Simulation summary

Compound & Symmetry & Case & Method & Surface energy [J m⁻²] \\
\hline
Al$_{12}$Sr$_8$O$_{24}$TeSe & P-43m & (211)-oriented surface & r2SCAN & 1.32 \\
GdNiZn & P-62m & (11-20) surface & r2SCAN & 1.32 \\